DFT results

Q: What does DD-PBE0 on HSE06 geometries give for a Mn substitutional on Al (Mn_Al) in AlN (charge -1, spin 5/2, about C3v symmetry, nucleus: Al with 4 N at 1.84 to 1.91 Å, 3.12 Å from the atom with the most spin, mean of 6 alike)?
A: The ²⁷Al quadrupolar coupling constant is -4.60 MHz and the local spin population from Voronoi analysis is 0.012 electrons.

Task: estimate the DD-PBE0 on HSE06 geometries result for F on O's site next to Zr on Al's site in α-Al2O3 (R-3c) (charge +1, spin 1/2, about C1 symmetry, nucleus: Al with 6 O at 1.84 to 2.00 Å, 3.56 Å from the atom with the most spin).
Answer: ²⁷Al quadrupolar coupling constant -5.25 MHz and local spin population from Voronoi analysis 0.004 electrons